DFT results

* Ga₄TeSeS₂, free-standing 2D crystal, +1% equibiaxial in-plane strain: PBEsol+D3(BJ) hole mass (harmonic mean over directions) 0.197 m_e, energy relative to the unstrained cell 1.439 meV/atom, mean in-plane stress, positive in tension 0.922 N/m
* Ga₂AlP₂As (P3m1), (0001) in-plane biaxial strain of -2.4%: DFT-PBEsol hole mass (harmonic mean over directions) 0.220 m_e
* BaSi6N8 (Imm2): GLLB-SC hole mass (harmonic mean over directions) 2.016 m_e
* ordered Ga₀.₇₅Al₀.₂₅N (Pm): vdW-DF-C09 hole mass (harmonic mean over directions) 0.490 m_e
* ferroelectric orthorhombic hafnium dioxide, (001) in-plane biaxial strain of +1%: DFT-PBEsol hole mass (harmonic mean over directions) 1.861 m_e, energy relative to the unstrained cell 3.025 meV/atom, mean in-plane stress, positive in tension 4.697 GPa
* diopside (CaMgSi2O6) (C2/c), +2% biaxial strain in the (001) plane: DFT-PBEsol hole mass (harmonic mean over directions) 1.862 m_e, energy relative to the unstrained cell 5.267 meV/atom, mean in-plane stress, positive in tension 3.975 GPa
* CuAu-ordered Al₀.₅In₀.₅As (P-4m2), under uniaxial strain of +1.6% in the [110] direction: GLLB-SC hole mass (harmonic mean over directions) 0.166 m_e
* rubidium fluorosulfite (P2₁/m), (001) in-plane biaxial strain of -1%: DFT (LDA) hole mass (harmonic mean over directions) 3.416 m_e
* PbSc₂TiO₆ (R32), under an applied pressure of 6 GPa: DFT (r2SCAN) hole mass (harmonic mean over directions) 3.996 m_e
* ordered Ge₀.₅Si₀.₅O₂ (I-4m2), lattice fixed to that of SnSiO₄: DFT-PBE (remark: doubtful) hole mass (harmonic mean over directions) 4.283 m_e
* BiGaO₃ (I4/mcm), lattice fixed to that of BiAlO₃: DFT (r2SCAN) (remark: doubtful) hole mass (harmonic mean over directions) 1.585 m_e
* GaAlPSb (P3m1): DFT (r2SCAN) hole mass (harmonic mean over directions) 0.190 m_e
* Pb₆SSe₂Te₃ (C2/m), (001) in-plane biaxial strain of +2.4%: DFT (LDA) (remark: doubtful: the gap is so narrow that the bands may be inverted) hole mass (harmonic mean over directions) 0.101 m_e
* SrPbHfTiO₆ (I-4), (100) in-plane biaxial strain of +1%: DFT-PBEsol hole mass (harmonic mean over directions) 1.095 m_e, energy relative to the unstrained cell 2.233 meV/atom, mean in-plane stress, positive in tension 2.842 GPa
* Pb2ZrTiO6 (P4/mmm): DFT-PBE hole mass (harmonic mean over directions) 0.439 m_e
* GaBNP (P-6m2): mBJ hole mass (harmonic mean over directions) 0.357 m_e
* ordered Ga₀.₅Al₀.₅N (P3m1), (0001) in-plane biaxial strain of +1.6%: DFT-PBEsol hole mass (harmonic mean over directions) 0.555 m_e, energy relative to the unstrained cell 7.316 meV/atom, mean in-plane stress, positive in tension 6.682 GPa
* BaCaW₂O₈ (I-4), under an applied pressure of 5 GPa: DFT (r2SCAN) (remark: doubtful) hole mass (harmonic mean over directions) 1.919 m_e
* BiSb₃Te₆, free-standing 2D crystal: PBEsol+D3(BJ) (remark: doubtful) hole mass (harmonic mean over directions) 0.631 m_e
* Sr₂TiSnO₆ (P4/mmm): DFT (LDA) (remark: doubtful) hole mass (harmonic mean over directions) 1.099 m_e
* ordered NaCl₀.₈Br₀.₂ (R-3m), (0001) in-plane biaxial strain of +1.2%: DFT (LDA) hole mass (harmonic mean over directions) 1.154 m_e, energy relative to the unstrained cell 0.934 meV/atom, mean in-plane stress, positive in tension 0.570 GPa
* ordered LiCl₀.₂Br₀.₈ (I4/mmm): DFT-PBE (remark: doubtful) hole mass (harmonic mean over directions) 1.326 m_e
* ordered Zr₀.₅Ti₀.₅O₂ (Pmmm), under uniaxial strain of +1% in the [001] direction: DFT (r2SCAN) hole mass (harmonic mean over directions) 2.334 m_e, energy relative to the unstrained cell 1.259 meV/atom, uniaxial stress, positive in tension 3.777 GPa
* ZrCoBi (F-43m): TASK hole mass (harmonic mean over directions) 1.136 m_e